DFT results

DFT-r2SCAN predicts that rhombohedral BaCa₂LaAu₄ (space group R-3m) has a mean Bader basin volume (Ba) of 27.8 Å³, a mean Bader basin volume (Ca) of 14.9 Å³, a mean Bader basin volume (La) of 22.2 Å³ and a mean Bader basin volume (Au) of 34.5 Å³.
r²SCAN+rVV10 gives monoclinic C₁₄H₁₀Br₂CoN₂S₂ (space group P2/c) a mean Bader basin volume (N) of 13.5 Å³, a mean Bader basin volume (H) of 6.0 Å³, a mean Bader basin volume (Co) of 12.7 Å³, a mean Bader basin volume (C) of 10.5 Å³, a mean Bader basin volume (S) of 24.7 Å³ and a mean Bader basin volume (Br) of 39.5 Å³.
DFT-r2SCAN gives orthorhombic NiIrCuGa (space group Pmmm) a mean Bader basin volume (Ni) of 11.1 Å³, a mean Bader basin volume (Ir) of 17.6 Å³, a mean Bader basin volume (Cu) of 10.5 Å³ and a mean Bader basin volume (Ga) of 10.7 Å³.
DFT-r2SCAN predicts that tetragonal CaZrTiIr₂ (space group I-4m2) has a mean Bader basin volume (Ca) of 14.2 Å³, a mean Bader basin volume (Zr) of 15.0 Å³, a mean Bader basin volume (Ti) of 11.7 Å³ and a mean Bader basin volume (Ir) of 31.9 Å³.
DFT-r2SCAN predicts that orthorhombic TiRh (space group Cmcm) has a mean Bader basin volume (Ti) of 9.6 Å³ and a mean Bader basin volume (Rh) of 20.5 Å³.
r²SCAN+U predicts that triclinic LiV₄O₁₀ (space group P1) has a mean Bader basin volume (Li) of 3.4 Å³, a mean Bader basin volume (V) of 7.5 Å³ and a mean Bader basin volume (O) of 15.9 Å³.
DFT-r2SCAN predicts that Sc4NiCu2Zn (space group R-3m) has a mean Bader basin volume (Sc) of 11.6 Å³, a mean Bader basin volume (Ni) of 23.1 Å³, a mean Bader basin volume (Cu) of 21.9 Å³ and a mean Bader basin volume (Zn) of 22.5 Å³.
r²SCAN+rVV10 gives monoclinic Na₄SrGe₂Se₆ (space group C2) a mean Bader basin volume (Na) of 9.8 Å³, a mean Bader basin volume (Sr) of 19.9 Å³, a mean Bader basin volume (Ge) of 16.4 Å³ and a mean Bader basin volume (Se) of 40.1 Å³.
r²SCAN+rVV10 predicts that tetragonal BiGe₅Te₄ (space group I4/mmm) has a mean Bader basin volume (Ge) of 20.6 Å³, a mean Bader basin volume (Bi) of 29.8 Å³ and a mean Bader basin volume (Te) of 31.9 Å³.
DFT-r2SCAN predicts that orthorhombic Sr₃Au₈ (space group Immm) has a mean Bader basin volume (Sr) of 18.8 Å³ and a mean Bader basin volume (Au) of 26.3 Å³.
DFT-r2SCAN gives cubic Rb₂NaZnF₆ (space group Fm-3m) a mean Bader basin volume (Rb) of 23.3 Å³, a mean Bader basin volume (Na) of 7.7 Å³, a mean Bader basin volume (Zn) of 7.3 Å³ and a mean Bader basin volume (F) of 14.5 Å³.
DFT-r2SCAN gives CaRu2B2 (space group I4/mmm) a mean Bader basin volume (Ca) of 14.1 Å³, a mean Bader basin volume (Ru) of 19.7 Å³ and a mean Bader basin volume (B) of 12.0 Å³.
r²SCAN+rVV10 gives In2GaI3 (space group Immm) a mean Bader basin volume (In) of 31.5 Å³, a mean Bader basin volume (Ga) of 25.4 Å³ and a mean Bader basin volume (I) of 47.6 Å³.
DFT-r2SCAN gives monoclinic Sc₄BBr₃Cl₂ (space group C2/m) a mean Bader basin volume (Sc) of 11.4 Å³, a mean Bader basin volume (B) of 22.4 Å³, a mean Bader basin volume (Br) of 32.7 Å³ and a mean Bader basin volume (Cl) of 29.9 Å³.
DFT-r2SCAN predicts that orthorhombic La₃Ni₂Zn₂Si₄ (space group Immm) has a mean Bader basin volume (La) of 22.0 Å³, a mean Bader basin volume (Ni) of 14.5 Å³, a mean Bader basin volume (Zn) of 18.8 Å³ and a mean Bader basin volume (Si) of 20.3 Å³.
DFT-r2SCAN predicts that Rh4Ge3Si (space group Pm) has a mean Bader basin volume (Rh) of 16.5 Å³, a mean Bader basin volume (Ge) of 13.4 Å³ and a mean Bader basin volume (Si) of 11.3 Å³.